First-principles data

* La3TeS2 (I4/mmm): r²SCAN ΔH$_{f}$ -2.2 eV/atom